Relaxed structures from a DFT study of As on P's site at the P core of the 90° Shockley partial in InP (F-43m)

They can include metastable forms and reference structures, such as a clean host or a free molecule. Learned potentials proposed many of the starting structures, and made any amorphous part.

The defect in the dipole's cell (AsIn288P287, charge -3, net moment 1 μB), relaxed in r2SCAN:
576
Lattice="20.4103 -20.5032 0.021 22.9027 20.5032 -0.0398 0 0 16.707" pbc="T T T"
In 23.628 -16.658 0.043
P 16.285 -14.094 0.045
P 23.52 -14.098 0.022
In 18.699 -13.243 0.035
P 11.415 -10.673 0.044
P 18.675 -10.677 0.02
In 13.839 -9.807 0.02
In 21.088 -9.825 0.008
In 8.95 -6.372 0.034
In 16.327 -6.398 0.004
P 37.673 -3.889 0.042
P 8.854 -3.816 0.035
In 3.974 -2.987 0.045
P 39.76 -0.439 0.038
In 37.318 0.359 0.039
In 39.303 3.839 0.038
P 24.598 6.423 -0.021
P 31.881 6.366 0.031
P 17.444 6.453 -0.016
In 34.315 7.237 0.022
In 19.833 7.299 -0.019
In 27.024 7.263 -0.014
P 19.836 9.848 -0.004
P 27.052 9.826 -0.004
In 15.044 10.652 0.003
In 22.236 10.697 -0.007
In 29.474 10.68 0.009
P 15 13.191 0.044
P 22.184 13.249 0.008
P 29.439 13.245 0.001
In 17.38 14.076 0.008
In 24.588 14.1 0.003
P 24.47 16.653 0.012
In 19.627 17.511 0.019
P 21.24 -17.52 0.059
P 3.598 -0.444 0.12
In 1.187 0.432 0.093
In 8.197 0.403 0.051
P 36.904 2.931 0.056
In 31.866 3.779 0.095
In 33.129 -3.066 0.161
In 14.546 0.596 0.193
P 33.818 -0.661 0.687
In 12.062 0.595 1.469
P 12.751 -3.722 1.939
P 29.943 -0.5 1.908
In 25.381 0.441 1.944
In 12.669 -6.302 2.045
P 27.201 -3.871 2.033
In 29.603 -3.043 2.022
P 35.977 -0.521 2.008
P 22.932 -0.426 2.031
P 11.433 3.038 2.016
P 25.699 2.99 2.033
In 28.162 3.809 2.035
In 6.766 3.896 2.048
In 13.794 3.945 2.039
In 9.073 7.282 2.026
In 20.039 -16.656 2.145
P 19.917 -14.096 2.121
P 27.091 -14.062 2.073
In 15.024 -13.283 2.132
In 22.32 -13.245 2.108
P 15.032 -10.694 2.115
P 22.284 -10.686 2.094
P 29.453 -10.683 2.063
In 31.866 -9.895 2.065
In 10.215 -9.769 2.134
In 17.456 -9.831 2.109
In 24.682 -9.824 2.084
P 31.849 -7.366 2.055
P 17.509 -7.261 2.105
P 24.71 -7.27 2.072
P 10.229 -7.179 2.121
In 19.935 -6.406 2.088
In 27.113 -6.425 2.058
P 5.232 -3.822 2.143
P 20.085 -3.844 2.084
In 22.511 -2.966 2.052
In 36.507 -3.01 2.141
In 15.274 -2.929 2.06
P 15.905 -0.443 2.113
In 18.274 0.432 2.095
In 40.874 0.433 2.14
P 4.407 2.975 2.105
P 18.507 2.989 2.069
In 35.56 3.677 2.128
In 20.9 3.866 2.066
P 35.507 6.298 2.101
P 21.002 6.423 2.074
P 28.243 6.385 2.064
P 13.848 6.476 2.067
In 30.678 7.243 2.119
In 16.25 7.277 2.074
In 23.408 7.283 2.074
P 16.245 9.817 2.087
P 23.435 9.841 2.086
P 30.702 9.827 2.1
In 18.631 10.69 2.088
In 25.848 10.695 2.088
P 18.573 13.237 2.104
P 25.813 13.256 2.096
In 20.962 14.098 2.096
In 28.228 14.121 2.098
P 20.834 16.647 2.108
In 23.22 17.509 2.095
P 22.881 20.058 2.105
P 17.64 -17.513 2.159
In 34.229 -6.505 2.179
In 7.652 -2.921 2.166
In 4.82 0.43 2.183
P 33.028 2.858 2.204
P 34.167 -3.984 2.281
P 7.27 -0.38 2.278
In 32.297 0.362 2.419
P 12.325 -0.422 3.859
In 28.801 0.417 3.975
P 28.239 -7.339 4.147
In 30.656 -6.598 4.145
P 30.628 -4.085 4.087
P 23.661 -3.85 4.14
In 26.068 -2.989 4.117
In 11.644 -2.887 4.1
P 26.409 -0.443 4.092
In 37.2 0.383 4.136
P 29.349 2.938 4.141
P 14.928 2.974 4.114
P 22.084 2.992 4.146
In 17.314 3.842 4.149
In 10.276 3.937 4.118
In 24.507 3.853 4.132
P 10.265 6.476 4.114
P 21.238 -17.523 4.233
In 23.632 -16.666 4.216
P 16.281 -14.106 4.216
P 23.51 -14.11 4.196
In 18.694 -13.253 4.207
In 25.903 -13.255 4.178
P 11.418 -10.686 4.214
P 18.673 -10.689 4.192
P 25.852 -10.705 4.17
In 28.25 -9.876 4.155
In 13.83 -9.778 4.193
In 21.084 -9.835 4.182
P 21.128 -7.275 4.171
P 13.856 -7.189 4.166
In 16.305 -6.369 4.19
In 23.533 -6.405 4.156
In 9.031 -6.245 4.215
P 37.673 -3.862 4.242
P 16.425 -3.804 4.19
P 9.072 -3.638 4.222
In 3.937 -2.993 4.219
In 18.891 -2.964 4.168
P 3.555 -0.448 4.213
P 19.354 -0.432 4.221
P 39.688 -0.435 4.204
In 1.141 0.425 4.221
In 14.719 0.402 4.19
In 21.785 0.44 4.152
P 36.871 2.954 4.21
P 7.888 3.101 4.157
In 39.285 3.828 4.194
P 31.874 6.35 4.22
P 17.409 6.4 4.164
P 24.617 6.417 4.152
In 34.312 7.22 4.188
In 12.662 7.291 4.155
In 19.802 7.271 4.162
In 27.043 7.271 4.153
P 12.647 9.823 4.151
P 19.818 9.827 4.177
P 27.081 9.843 4.168
In 15.054 10.631 4.183
In 22.218 10.689 4.174
In 29.503 10.727 4.184
P 15.023 13.159 4.221
P 22.166 13.242 4.187
P 29.51 13.31 4.179
In 17.379 14.098 4.197
In 24.569 14.095 4.181
P 24.439 16.648 4.188
In 19.628 17.527 4.197
In 31.857 3.76 4.275
In 32.934 -3.137 4.355
In 8.381 0.586 4.404
P 32.212 -0.648 4.864
In 10.862 0.589 5.665
P 30.181 -0.667 5.828
P 29.45 -10.69 6.245
P 24.693 -7.282 6.246
In 27.099 -6.455 6.236
P 20.092 -3.851 6.245
P 27.162 -3.905 6.209
In 29.568 -3.155 6.16
In 22.516 -2.978 6.236
P 22.933 -0.439 6.239
In 25.343 0.453 6.216
P 11.445 3.038 6.182
P 18.483 2.982 6.242
P 25.689 2.999 6.227
In 20.889 3.848 6.231
In 28.142 3.839 6.213
In 13.832 3.865 6.218
P 13.843 6.418 6.227
P 20.998 6.409 6.244
P 28.237 6.406 6.248
In 9.072 7.272 6.215
In 23.406 7.269 6.238
P 17.611 -17.516 6.33
In 20.017 -16.667 6.317
P 19.905 -14.105 6.299
P 27.088 -14.072 6.279
In 22.309 -13.256 6.285
In 15.065 -13.239 6.304
P 15.049 -10.664 6.278
P 22.272 -10.696 6.273
In 31.856 -9.878 6.262
In 10.22 -9.781 6.303
In 17.472 -9.823 6.28
In 24.671 -9.834 6.254
P 17.522 -7.26 6.263
P 31.836 -7.35 6.259
P 10.231 -7.189 6.299
In 34.229 -6.509 6.316
In 19.944 -6.407 6.259
In 12.669 -6.307 6.278
P 5.207 -3.849 6.293
P 12.741 -3.72 6.28
In 36.456 -2.966 6.319
In 7.616 -2.927 6.287
In 15.244 -2.913 6.302
P 7.01 -0.437 6.332
P 36.117 -0.429 6.271
In 4.642 0.42 6.33
In 18.118 0.436 6.296
In 40.849 0.428 6.301
P 4.393 2.978 6.288
P 33.207 2.957 6.344
In 35.647 3.816 6.312
In 6.764 3.882 6.272
P 35.553 6.393 6.283
In 16.234 7.265 6.255
In 30.676 7.25 6.297
P 16.239 9.81 6.277
P 23.431 9.829 6.255
P 30.701 9.831 6.276
In 18.624 10.693 6.265
In 25.844 10.679 6.255
P 18.568 13.241 6.287
P 25.802 13.238 6.262
In 20.956 14.109 6.276
In 28.215 14.102 6.26
P 20.828 16.659 6.29
In 23.215 17.522 6.279
P 22.89 20.073 6.282
P 34.155 -3.991 6.382
P 15.658 -0.376 6.415
In 33.672 0.434 6.634
P 10.586 -0.44 8.037
In 29.172 0.397 8.1
P 26.641 -0.439 8.208
P 25.858 -10.671 8.345
In 28.262 -9.848 8.332
P 28.261 -7.307 8.328
P 13.89 -7.237 8.343
In 30.662 -6.492 8.339
In 23.538 -6.401 8.339
P 30.664 -3.963 8.294
P 16.477 -3.845 8.346
P 23.683 -3.841 8.324
In 18.921 -2.986 8.341
In 26.097 -2.962 8.301
In 11.271 -2.909 8.273
P 19.356 -0.451 8.332
In 21.761 0.444 8.31
P 7.944 2.979 8.338
P 22.067 2.993 8.323
P 29.407 2.953 8.265
P 15.008 3.108 8.33
In 10.301 3.895 8.28
In 17.381 3.912 8.336
In 24.49 3.862 8.312
P 10.262 6.441 8.297
P 24.6 6.42 8.333
P 17.443 6.453 8.342
In 12.663 7.258 8.313
In 19.832 7.301 8.335
In 27.027 7.259 8.339
P 12.652 9.794 8.317
P 19.836 9.849 8.348
P 27.053 9.823 8.349
In 22.235 10.701 8.345
P 21.232 -17.525 8.403
In 23.62 -16.664 8.392
P 16.277 -14.105 8.398
P 23.512 -14.106 8.373
In 18.69 -13.25 8.389
In 25.893 -13.215 8.352
P 11.417 -10.682 8.399
P 18.67 -10.683 8.373
In 13.839 -9.811 8.375
In 21.083 -9.829 8.362
P 21.128 -7.267 8.352
In 8.951 -6.373 8.388
In 16.328 -6.4 8.357
P 8.855 -3.817 8.389
P 37.632 -3.847 8.416
In 3.969 -2.985 8.393
P 39.683 -0.431 8.387
In 1.158 0.424 8.418
In 8.198 0.403 8.404
P 36.867 2.927 8.396
In 31.902 3.753 8.41
In 39.27 3.824 8.384
P 31.888 6.347 8.38
In 34.319 7.224 8.383
In 15.041 10.661 8.362
In 29.474 10.68 8.365
P 14.99 13.199 8.405
P 29.44 13.244 8.356
P 22.181 13.253 8.357
In 17.356 14.115 8.368
In 24.584 14.104 8.353
P 24.464 16.656 8.357
In 19.594 17.528 8.373
In 33.017 -3.055 8.459
P 3.578 -0.444 8.461
In 37.191 0.335 8.479
In 14.545 0.597 8.546
P 33.664 -0.696 8.834
In 12.062 0.596 9.823
P 12.751 -3.724 10.293
P 29.965 -0.51 10.307
In 25.399 0.434 10.299
P 27.091 -14.062 10.425
P 22.281 -10.689 10.448
P 29.456 -10.681 10.416
In 31.869 -9.885 10.421
In 24.679 -9.827 10.438
P 31.854 -7.358 10.41
P 24.705 -7.274 10.427
In 19.936 -6.406 10.442
In 27.107 -6.429 10.414
In 12.669 -6.304 10.398
P 27.193 -3.877 10.396
P 20.089 -3.844 10.439
In 22.516 -2.967 10.409
In 29.594 -3.043 10.384
In 15.275 -2.93 10.412
P 22.943 -0.427 10.386
In 18.274 0.431 10.446
P 11.433 3.039 10.371
P 18.508 2.988 10.422
P 25.705 2.985 10.382
In 28.171 3.801 10.374
In 6.764 3.895 10.4
In 13.793 3.947 10.394
In 20.9 3.865 10.417
P 21.003 6.422 10.425
P 28.248 6.379 10.414
P 13.847 6.478 10.422
In 9.074 7.284 10.379
In 16.248 7.282 10.429
In 23.408 7.283 10.424
P 16.243 9.823 10.444
P 23.435 9.842 10.436
In 18.629 10.697 10.436
In 25.848 10.697 10.438
P 18.57 13.243 10.445
P 25.811 13.257 10.445
In 20.959 14.104 10.444
In 28.227 14.122 10.45
P 20.831 16.65 10.446
In 23.216 17.511 10.44
P 22.881 20.059 10.445
P 17.633 -17.516 10.499
In 20.031 -16.66 10.49
P 19.916 -14.099 10.472
In 15.023 -13.286 10.488
In 22.318 -13.248 10.46
P 15.034 -10.696 10.469
In 10.217 -9.774 10.487
In 17.457 -9.831 10.463
P 17.511 -7.261 10.459
P 10.23 -7.183 10.474
In 34.222 -6.442 10.527
P 5.23 -3.821 10.492
In 7.65 -2.92 10.517
In 36.483 -2.88 10.515
P 15.905 -0.443 10.465
In 4.811 0.429 10.524
In 40.87 0.427 10.461
P 33.048 2.835 10.528
P 4.404 2.975 10.454
In 35.575 3.649 10.504
P 35.514 6.283 10.462
In 30.685 7.232 10.468
P 30.705 9.819 10.451
P 34.15 -3.92 10.591
P 7.263 -0.379 10.627
P 36.028 -0.402 10.593
In 32.385 0.306 10.726
P 12.324 -0.423 12.212
In 28.811 0.413 12.345
P 30.638 -4.078 12.448
P 23.512 -14.109 12.548
In 25.905 -13.254 12.531
P 18.68 -10.68 12.547
P 25.855 -10.703 12.523
In 28.253 -9.873 12.507
In 13.83 -9.777 12.545
In 21.09 -9.829 12.536
P 21.132 -7.271 12.526
P 28.243 -7.336 12.502
P 13.856 -7.188 12.519
In 30.659 -6.589 12.498
In 16.305 -6.368 12.542
In 23.537 -6.402 12.513
P 16.425 -3.803 12.543
P 23.666 -3.848 12.501
In 18.891 -2.964 12.52
In 26.075 -2.988 12.482
In 11.643 -2.887 12.452
P 26.416 -0.443 12.457
In 14.719 0.401 12.542
In 21.784 0.44 12.5
In 37.403 0.391 12.505
P 29.337 2.939 12.492
P 14.928 2.974 12.467
P 22.086 2.992 12.497
P 7.886 3.103 12.511
In 17.314 3.842 12.502
In 39.314 3.847 12.547
In 10.275 3.94 12.472
In 24.511 3.854 12.478
P 17.41 6.399 12.515
P 24.618 6.418 12.501
P 10.266 6.48 12.469
In 34.318 7.215 12.538
In 12.662 7.297 12.51
In 19.803 7.27 12.512
In 27.043 7.272 12.499
P 12.648 9.83 12.506
P 19.82 9.825 12.522
P 27.081 9.844 12.518
In 15.05 10.654 12.534
In 22.219 10.689 12.523
In 29.504 10.725 12.533
P 22.167 13.242 12.533
P 29.509 13.309 12.53
In 17.385 14.102 12.541
In 24.569 14.096 12.531
P 24.44 16.649 12.533
P 21.236 -17.521 12.58
In 23.631 -16.666 12.566
P 16.298 -14.09 12.571
In 18.707 -13.242 12.559
P 11.419 -10.689 12.568
In 9.03 -6.244 12.566
P 37.692 -3.865 12.559
P 9.07 -3.637 12.574
In 3.938 -2.992 12.569
P 3.56 -0.447 12.561
P 19.353 -0.432 12.572
P 39.835 -0.435 12.606
In 1.148 0.428 12.56
P 36.924 2.956 12.583
In 31.842 3.745 12.572
P 31.879 6.34 12.57
P 15.019 13.186 12.564
In 19.648 17.521 12.551
In 32.946 -3.12 12.692
In 8.376 0.586 12.754
P 32.266 -0.637 13.267
In 10.859 0.589 14.016
P 30.214 -0.647 14.202
In 29.598 -3.131 14.521
P 11.443 3.038 14.535
P 27.09 -14.068 14.633
In 22.319 -13.248 14.639
P 15.055 -10.651 14.632
P 22.281 -10.688 14.627
P 29.455 -10.681 14.599
In 31.861 -9.865 14.617
In 17.478 -9.815 14.633
In 24.679 -9.827 14.608
P 17.524 -7.254 14.617
P 24.704 -7.274 14.602
P 31.849 -7.334 14.612
In 19.946 -6.403 14.613
In 27.111 -6.445 14.591
In 12.668 -6.305 14.631
P 27.19 -3.894 14.571
P 5.206 -3.849 14.645
P 20.09 -3.848 14.599
P 12.739 -3.719 14.633
In 22.512 -2.975 14.59
In 36.517 -2.997 14.647
In 7.615 -2.926 14.639
P 36.242 -0.456 14.607
P 22.921 -0.436 14.592
In 18.117 0.437 14.647
In 25.326 0.46 14.562
P 4.391 2.981 14.641
P 18.485 2.982 14.593
P 25.685 3.004 14.579
In 20.891 3.849 14.582
In 6.763 3.885 14.626
In 13.831 3.864 14.571
In 28.136 3.854 14.56
P 13.843 6.418 14.579
P 20.999 6.411 14.596
P 28.233 6.416 14.599
P 35.568 6.413 14.641
In 30.675 7.249 14.641
In 9.074 7.279 14.569
In 16.234 7.267 14.604
In 23.406 7.27 14.589
P 16.239 9.812 14.621
P 23.431 9.829 14.607
P 30.702 9.831 14.627
In 18.629 10.682 14.613
In 25.845 10.68 14.607
P 18.579 13.228 14.626
P 25.801 13.239 14.614
In 20.967 14.099 14.629
In 28.215 14.102 14.611
P 20.849 16.647 14.642
In 23.233 17.518 14.635
P 17.634 -17.507 14.691
In 20.036 -16.656 14.674
P 19.916 -14.095 14.653
In 15.078 -13.223 14.656
In 10.218 -9.778 14.653
P 10.23 -7.186 14.651
In 34.241 -6.487 14.67
P 34.186 -3.959 14.733
In 15.243 -2.913 14.654
P 7.009 -0.436 14.685
In 4.64 0.422 14.683
In 40.952 0.449 14.683
As 33.229 2.924 14.713
In 35.721 3.842 14.665
P 22.962 20.073 14.654
P 15.657 -0.376 14.767
In 33.838 0.351 15.03
P 10.585 -0.439 16.39
In 29.127 0.423 16.425
In 26.095 -2.958 16.649
In 11.27 -2.908 16.626
P 26.616 -0.431 16.557
P 29.382 2.971 16.624
In 10.3 3.895 16.633
In 25.9 -13.205 16.706
P 25.87 -10.658 16.699
In 28.275 -9.828 16.685
P 21.131 -7.263 16.705
P 28.288 -7.282 16.682
P 13.889 -7.233 16.696
In 30.692 -6.453 16.691
In 23.541 -6.398 16.691
P 30.74 -3.909 16.652
P 16.474 -3.843 16.699
P 23.683 -3.838 16.676
In 18.917 -2.984 16.694
P 19.351 -0.45 16.686
In 21.752 0.448 16.663
P 7.942 2.979 16.691
P 22.066 2.997 16.677
P 15.009 3.107 16.682
In 17.381 3.911 16.687
In 24.489 3.867 16.665
P 10.262 6.44 16.65
In 12.663 7.256 16.666
P 12.653 9.793 16.669
